Calculated properties

formula  system  method  remark  result
neon–gallium neutral-atom pair in isolation  lowest-lying state found, measured from the free-atom dissociation limit  scalar-relativistic MP2  not checked against measurements  pair potential V(r) at r = 1.1 Å 29.77 eV; pair potential V(r) at r = 1.2 Å 18.51 eV; pair potential V(r) at r = 1.3 Å 11.79 eV; pair potential V(r) at r = 1.4 Å 7.713 eV; pair potential V(r) at r = 1.5 Å 5.183 eV; pair potential V(r) at r = 1.6 Å 3.569 eV
an isolated pair of neutral F and Si atoms  lowest electronic state found, relative to the separate atoms  scalar-relativistic LDA  not checked against measurements  pair potential V(r) at r = 1.4 Å -6.281 eV
argon–bismuth neutral-atom pair in isolation  lowest-lying state found, measured from the free-atom dissociation limit  scalar-relativistic LDA  not checked against measurements; lacks spin-orbit coupling, which matters here  pair potential V(r) at r = 1 Å 189.5 eV; pair potential V(r) at r = 1.1 Å 128.7 eV; pair potential V(r) at r = 1.2 Å 88.44 eV; pair potential V(r) at r = 1.3 Å 61.00 eV; pair potential V(r) at r = 1.4 Å 42.07 eV; pair potential V(r) at r = 1.5 Å 28.99 eV
chlorine–iron neutral-atom pair in isolation  lowest-lying state found, measured from the free-atom dissociation limit  scalar-relativistic r²SCAN  not checked against measurements  pair potential V(r) at r = 0.2 Å 8444.8 eV; pair potential V(r) at r = 0.25 Å 5310.1 eV; pair potential V(r) at r = 0.3 Å 3473.6 eV; pair potential V(r) at r = 0.35 Å 2349.7 eV; pair potential V(r) at r = 0.4 Å 1631.7 eV; pair potential V(r) at r = 0.45 Å 1167.4 eV
cadmium–gold neutral-atom pair in isolation  lowest-lying state found, measured from the free-atom dissociation limit  scalar-relativistic CCSD(T)  not checked against measurements  pair potential V(r) at r = 0.9 Å 487.1 eV; pair potential V(r) at r = 1 Å 311.1 eV; pair potential V(r) at r = 1.1 Å 202.0 eV; pair potential V(r) at r = 1.2 Å 132.4 eV; pair potential V(r) at r = 1.3 Å 87.35 eV; pair potential V(r) at r = 1.4 Å 57.30 eV
lithium–chromium neutral-atom pair in isolation  lowest-lying state found, measured from the free-atom dissociation limit  scalar-relativistic PBE0  not checked against measurements  pair potential V(r) at r = 1.3 Å 5.998 eV; pair potential V(r) at r = 1.4 Å 4.247 eV; pair potential V(r) at r = 1.5 Å 2.996 eV; pair potential V(r) at r = 1.6 Å 2.060 eV; pair potential V(r) at r = 1.8 Å 0.777 eV; pair potential V(r) at r = 2 Å 0.003 eV
an isolated pair of neutral Y and Re atoms  lowest electronic state found, relative to the separate atoms  scalar-relativistic MP2  not checked against measurements; lacks spin-orbit coupling, which matters here; less sure, as one determinant describes the pair poorly  pair potential V(r) at r = 2 Å -1.675 eV
zinc–cadmium neutral-atom pair in isolation  lowest-lying state found, measured from the free-atom dissociation limit  scalar-relativistic LDA  not checked against measurements  pair potential V(r) at r = 0.35 Å 5990.6 eV; pair potential V(r) at r = 0.4 Å 4176.7 eV; pair potential V(r) at r = 0.45 Å 3013.4 eV; pair potential V(r) at r = 0.5 Å 2153.8 eV; pair potential V(r) at r = 0.6 Å 1139.6 eV; pair potential V(r) at r = 0.7 Å 656.4 eV
an isolated pair of neutral V atoms  lowest electronic state found, relative to the separate atoms  scalar-relativistic CCSD(T)  not checked against measurements  pair potential V(r) at r = 0.25 Å 6187.2 eV; pair potential V(r) at r = 0.3 Å 3981.8 eV; pair potential V(r) at r = 0.35 Å 2661.1 eV; pair potential V(r) at r = 0.4 Å 1853.9 eV; pair potential V(r) at r = 0.45 Å 1343.4 eV; pair potential V(r) at r = 0.5 Å 1001.5 eV
an isolated pair of neutral H and Ne atoms  lowest electronic state found, relative to the separate atoms  scalar-relativistic CCSD(T)  not checked against measurements  pair potential V(r) at r = 0.6 Å 13.99 eV; pair potential V(r) at r = 0.7 Å 8.795 eV; pair potential V(r) at r = 0.8 Å 6.194 eV; pair potential V(r) at r = 0.9 Å 4.664 eV; pair potential V(r) at r = 1 Å 3.570 eV; pair potential V(r) at r = 1.1 Å 2.714 eV
beryllium–calcium neutral-atom pair in isolation  lowest-lying state found, measured from the free-atom dissociation limit  scalar-relativistic CCSD(T)  not checked against measurements  pair potential V(r) at r = 2.2 Å 1.672 eV; pair potential V(r) at r = 2.4 Å 1.011 eV
an isolated pair of neutral Zn and Sb atoms  lowest electronic state found, relative to the separate atoms  scalar-relativistic LDA  not checked against measurements  pair potential V(r) at r = 0.3 Å 9348.1 eV; pair potential V(r) at r = 0.35 Å 6271.1 eV; pair potential V(r) at r = 0.4 Å 4407.4 eV; pair potential V(r) at r = 0.45 Å 3138.9 eV; pair potential V(r) at r = 0.5 Å 2232.1 eV; pair potential V(r) at r = 0.6 Å 1208.9 eV
beryllium–rhenium neutral-atom pair in isolation  lowest-lying state found, measured from the free-atom dissociation limit  scalar-relativistic MP2  not checked against measurements  pair potential V(r) at r = 0.15 Å 8808.8 eV; pair potential V(r) at r = 0.2 Å 4850.4 eV; pair potential V(r) at r = 0.25 Å 2947.6 eV; pair potential V(r) at r = 0.3 Å 1925.8 eV; pair potential V(r) at r = 0.35 Å 1312.6 eV; pair potential V(r) at r = 0.4 Å 916.9 eV
chromium–mercury neutral-atom pair in isolation  lowest-lying state found, measured from the free-atom dissociation limit  scalar-relativistic ωB97M-V  not checked against measurements  pair potential V(r) at r = 2.2 Å 1.187 eV; pair potential V(r) at r = 2.4 Å 0.314 eV; pair potential V(r) at r = 2.6 Å -0.035 eV
tungsten–thallium neutral-atom pair in isolation  lowest-lying state found, measured from the free-atom dissociation limit  scalar-relativistic LDA  not checked against measurements; lacks spin-orbit coupling, which matters here  pair potential V(r) at r = 1.2 Å 137.1 eV; pair potential V(r) at r = 1.3 Å 90.09 eV; pair potential V(r) at r = 1.4 Å 59.42 eV; pair potential V(r) at r = 1.5 Å 38.84 eV; pair potential V(r) at r = 1.6 Å 25.08 eV; pair potential V(r) at r = 1.8 Å 9.805 eV
an isolated pair of neutral Co and Kr atoms  lowest electronic state found, relative to the separate atoms  scalar-relativistic Hartree-Fock  not checked against measurements  pair potential V(r) at r = 2 Å 3.975 eV; pair potential V(r) at r = 2.2 Å 2.420 eV; pair potential V(r) at r = 2.4 Å 1.553 eV; pair potential V(r) at r = 2.6 Å 1.029 eV; pair potential V(r) at r = 2.8 Å 0.689 eV